vapor-phase conversion of Ga(CH₃)₃ and Si₂H₆ into GaH(CH₃)₂ and CH₃SiH₂SiH₃ by exchange of ligands; transition-state theory with Eckart tunneling on PBE0-D3(BJ)//ωB97X-D3(BJ) (remark: not checked against measurements); common logarithm of the high-pressure limiting rate coefficient in cm³ molecule⁻¹ s⁻¹ at 100 °C -29.0; common logarithm of the high-pressure limiting rate coefficient in cm³ molecule⁻¹ s⁻¹ at 200 °C -25.9; common logarithm of the high-pressure limiting rate coefficient in cm³ molecule⁻¹ s⁻¹ at 300 °C -23.9; common logarithm of the high-pressure limiting rate coefficient in cm³ molecule⁻¹ s⁻¹ at 400 °C -22.5
gas-phase reaction HfCpCl3 + C6H5OH → Hf(OC6H5)CpCl2 + HCl, second reactant: a molecular model of a phenolic hydroxyl; surface modeled: an oxidised carbon mask, or a resist; transition-state theory with Eckart tunneling on ωB97M-V//ωB97X-D3(BJ) (remark: not checked against measurements); common logarithm of the high-pressure limiting rate coefficient in cm³ molecule⁻¹ s⁻¹ at 100 °C -19.3; common logarithm of the high-pressure limiting rate coefficient in cm³ molecule⁻¹ s⁻¹ at 200 °C -18.8; common logarithm of the high-pressure limiting rate coefficient in cm³ molecule⁻¹ s⁻¹ at 300 °C -18.4; common logarithm of the high-pressure limiting rate coefficient in cm³ molecule⁻¹ s⁻¹ at 400 °C -18.1
gas-phase reaction MoOF4 + cyclo[NHSiH2NHSiH2] → Mo(cyclo[NSiH2NHSiH2])(OH)F4, second reactant: a molecular model of a silazane ring of two Si; surface modeled: silicon nitride; transition-state theory with Eckart tunneling on PBE0-D3(BJ)//ωB97X-D3(BJ) (remark: not checked against measurements; a structure keeps a stray imaginary mode); common logarithm of the high-pressure limiting rate coefficient in cm³ molecule⁻¹ s⁻¹ at 100 °C -32.5; common logarithm of the high-pressure limiting rate coefficient in cm³ molecule⁻¹ s⁻¹ at 200 °C -28.9; common logarithm of the high-pressure limiting rate coefficient in cm³ molecule⁻¹ s⁻¹ at 300 °C -26.5; common logarithm of the high-pressure limiting rate coefficient in cm³ molecule⁻¹ s⁻¹ at 400 °C -24.7
the gas-phase silylation NbF5 + SiHCl3 → Nb(SiCl3)F4 + HF; transition-state theory with Eckart tunneling on r²SCAN-D4//ωB97X-D3(BJ) (remark: not checked against measurements); common logarithm of the high-pressure limiting rate coefficient in cm³ molecule⁻¹ s⁻¹ at 100 °C -36.7; common logarithm of the high-pressure limiting rate coefficient in cm³ molecule⁻¹ s⁻¹ at 200 °C -32.1; common logarithm of the high-pressure limiting rate coefficient in cm³ molecule⁻¹ s⁻¹ at 300 °C -29.0; common logarithm of the high-pressure limiting rate coefficient in cm³ molecule⁻¹ s⁻¹ at 400 °C -26.8
gas-phase abstraction Ru(cymene)(chd) + OH → Ru(cyclo[C(CH(CH3)2)CHCHC(CH2)CHCH])(chd) + H2O, chd: 1,3-cyclohexadiene, cymene: p-cymene; transition-state theory with Eckart tunneling on r²SCAN-D4//ωB97X-D3(BJ) (remark: not checked against measurements; overstated, as the saddle lies below the reactants); common logarithm of the high-pressure limiting rate coefficient in cm³ molecule⁻¹ s⁻¹ at 100 °C -9.3; common logarithm of the high-pressure limiting rate coefficient in cm³ molecule⁻¹ s⁻¹ at 200 °C -9.2; common logarithm of the high-pressure limiting rate coefficient in cm³ molecule⁻¹ s⁻¹ at 300 °C -9.2; common logarithm of the high-pressure limiting rate coefficient in cm³ molecule⁻¹ s⁻¹ at 400 °C -9.1
silylation channel of the gas-phase Al(CH₃)₂Cl + Si₂H₆ reaction leading to Al(SiH₃)(CH₃)₂ + SiH₃Cl; transition-state theory with Eckart tunneling on CCSD(T)//ωB97X-D3(BJ) (remark: not checked against measurements); common logarithm of the high-pressure limiting rate coefficient in cm³ molecule⁻¹ s⁻¹ at 100 °C -36.7; common logarithm of the high-pressure limiting rate coefficient in cm³ molecule⁻¹ s⁻¹ at 200 °C -32.0; common logarithm of the high-pressure limiting rate coefficient in cm³ molecule⁻¹ s⁻¹ at 300 °C -28.9; common logarithm of the high-pressure limiting rate coefficient in cm³ molecule⁻¹ s⁻¹ at 400 °C -26.7
silylation channel of the gas-phase SiH₃I + SiH₄ reaction leading to Si₂H₆ + HI; transition-state theory with Eckart tunneling on CCSD(T)//ωB97X-D3(BJ) (remark: not checked against measurements; its basis overbinds saddles with such heavy atoms, so the barrier is probably too low); common logarithm of the high-pressure limiting rate coefficient in cm³ molecule⁻¹ s⁻¹ at 100 °C -43.6; common logarithm of the high-pressure limiting rate coefficient in cm³ molecule⁻¹ s⁻¹ at 200 °C -36.9; common logarithm of the high-pressure limiting rate coefficient in cm³ molecule⁻¹ s⁻¹ at 300 °C -32.5; common logarithm of the high-pressure limiting rate coefficient in cm³ molecule⁻¹ s⁻¹ at 400 °C -29.3
vapor-phase conversion of TaBr₅ and AlH₃ into TaHBr₄ and AlH₂Br by exchange of ligands; transition-state theory with Eckart tunneling on CCSD(T)//ωB97X-D3(BJ) (remark: not checked against measurements; in ωB97M-V at 300 °C it's limited by collisions, so only an upper bound; overstated, as the saddle lies below the reactants; its basis overbinds saddles with such heavy atoms, so the barrier is probably too low); common logarithm of the high-pressure limiting rate coefficient in cm³ molecule⁻¹ s⁻¹ at 100 °C -9.4; common logarithm of the high-pressure limiting rate coefficient in cm³ molecule⁻¹ s⁻¹ at 200 °C -9.3; common logarithm of the high-pressure limiting rate coefficient in cm³ molecule⁻¹ s⁻¹ at 300 °C -9.3; common logarithm of the high-pressure limiting rate coefficient in cm³ molecule⁻¹ s⁻¹ at 400 °C -9.3